A C atom (in C6H20HfN3O3Sn; bonded to 3 H and N; C-N 1.45 Å; one of 4 alike) of the adsorbed product of the step Sn-O-H* + Hf(NMe2)4 → Sn-O-Hf(NMe2)3* + HNMe2 (earlier: SnCl4 binds at O-H and loses Cl as HCl, then H2O replaces the grafted group's Cl with OH, releasing HCl (three times)) on OH-terminated α-cristobalite SiO2(101) bearing 4.9 single Si–OH groups per square nanometer (at a coverage of 0.61/nm²) was studied in PBEsol ΔSCF on r2SCAN+rVV10 geometries (remark: its lab check passed, but had no case like this; the product may have lower forms), where its core-level C 1s binding energy (from the vacuum level of the adsorbate-free surface, calibrated to one measured line) equals 291.04 eV.